Simulation summary

Within PBEsol, a neutral Nb-on-Hf antisite (site 2 of 3) in hafnium tantalum niobium nitride Hf3Ta2NbN6 in P3m1 (48-atom cell) is found to have a density of states within about 0.4 eV of the Fermi energy of 0.293 states/eV per atom.